At the r2SCAN level, a neutral Ga-on-Ir antisite in Zr3Ir2NiZn2Ga (space group Cm) (27-atom cell, from the pure elements) shows a formation energy E_f of 0.79 eV. According to SevenNet-0 (machine-learned potential), GaSiZr4 (space group P4/mcc) has a lowest zone-center optical phonon frequency (negative if imaginary) of 87.70 1/cm. According to WC, In4P4SZn (11-20) (space group R3m) (8.2 Å film) has a conduction band minimum below the vacuum level of 3.84 eV. According to PBEsol, MgV2Ir3 (space group P4/mmm) has an average volume per atom of 14.0 Å^3/atom. According to SevenNet-0+D3(BJ) (machine-learned potential), a two-dimensional structure of S2Sb2Te (space group R3m) (2 layers) has a cleavage energy E_cl of 0.42 J m⁻². At the r2SCAN+D4 level, Li substituting for Hg in HgZn3Se4 (space group P3m1) (1 in 4) shows a ΔE_sub of -1.48 eV. At the r2SCAN level, Pb4Se5Sn (100) (space group Immm) (4.3 Å film) shows a calculated min. direct gap of 1.690 eV. At the PBEsol level, the (110) surface of M-YTaO4 (space group C2/c) (9.5 Å film) shows a VBM depth below vacuum of 5.34 eV. According to LDA, the (001) surface of La6CN2 (space group P-1) (8.3 Å film) has a calculated electronic band gap of 0.00 eV. According to PBEsol, ordered Zr0.6Ti0.4N (space group Immm) has a Debye characteristic temperature from elastic data of 743.3 K. At the r2SCAN level, orthorhombic Fe3B (space group Pnma) shows a formation energy per atom of -0.16 eV/atom. At the HSE06 level, ordered InTe0.5S0.5 (space group Pmn21) (remark: doubtful: it includes the strain energy of another functional's geometry) shows a formation energy per atom of -0.45 eV/atom. According to HSE06, a substitutional antimony impurity at the germanium site in Ba4GeI2Te (space group P2/m) (1 in 4) has a calculated largest energy gap near the Fermi level of 0.411 eV and a calculated energy gap between occupied and unoccupied states of 0.000 eV. According to PBEsol, a neutral vanadium monovacancy in Co3VZr2 (space group R-3m) (24-atom cell) has an electronic density of states near the Fermi level (within about 0.4 eV) of 1.014 states/eV per atom. According to r2SCAN, a substitutional phosphorus impurity at the sulfur site (site 3 of 4) in Hg2S4SeZn3 (space group Cm) (1 in 20) has a length of lattice vector a of 13.24 Å, a lattice parameter b of 3.961 Å, a unit-cell parameter c of 9.812 Å, a ⟨d⟩ from the doped site to its 4 NNs of 2.372 Å and a lattice volume change on a per-atom basis of -0.012 %. At the r2SCAN level, a neutral Cu-on-Rh antisite (site 2 of 5) in Rh14CuAl (space group P4/mmm) (32-atom cell) shows an electronic density of states near the Fermi level (within about 0.4 eV) of 1.272 states/eV per atom. According to r2SCAN, a neutral iron monovacancy (site 2 of 3) in Fe3Li4NbO12 (space group P2) (40-atom cell) (remark: not the ground state) has a total spin magnetic moment of the cell of 20 Bohr magnetons and a maximum site-projected spin moment of 2.262 Bohr magnetons. According to HSE06, a neutral platinum monovacancy (site 2 of 5) in Cu6Pt5 (space group P1) (33-atom cell, Pt-rich) (remark: doubtful: it includes the strain energy of another functional's geometry) has a formation energy E_f of 1.29 eV. According to PET-OMat-S (machine-learned potential), the (100) surface of Zr2InAl (space group I4/mmm) (8.6 Å film) has a surface formation energy of 1.26 J m⁻². At the r2SCAN level, CaPPt (space group P-6m2) shows a calculated electronic band gap of 0.00 eV. According to r2SCAN+rVV10, LiO (001) (space group Pnma) (12.3 Å film) has a VBM depth below vacuum of 4.15 eV. According to LDA, a neutral sulfur monovacancy in tavorite-type FeHO5S (32-atom cell) (remark: not the ground state; doubtful: the moment doesn't fit the electron count, so bands are partly filled on this k-mesh) has a total spin magnetic moment of the cell of 17.58 Bohr magnetons and a maximum site-projected spin moment of 3.733 Bohr magnetons. According to PET-OMat-S (machine-learned potential), CrRbSe2 (11-20) (space group R3m) (3.8 Å film) has a surface formation energy of 0.18 J m⁻². At the GAM level, a neutral antimony monovacancy (3-fold site) in a sheet of AsS2Sb2 (30-atom cell) (remark: doubtful) shows an electron work function of 4.26 eV.